crystal  symmetry  case  method  remark  result
wurtzite AlN  P63mc  Ir on Al's site, charge -2, spin 1, about C3v symmetry, nucleus: Al with 4 N at 1.83 to 1.93 Å, 3.09 Å from the atom with the most spin, mean of 6 alike  PBEsol on HSE06 geometries  -  ²⁷Al quadrupolar coupling constant -6.62 MHz; ∫(ρ↑ − ρ↓) dV over the atom's Voronoi cell 0.016 electrons
corundum (alumina)  -  Hf_Al–Si_Al complex, charge +1, spin 1/2, about C3 symmetry, nucleus: Al with 6 O at 1.81 to 2.01 Å, 3.8 Å from the atom with the most spin, mean of 3 alike  DD-PBE0 on HSE06 geometries  this charge is never the stable one; the sign means little, as η is near 1  ²⁷Al quadrupolar coupling constant -4.16 MHz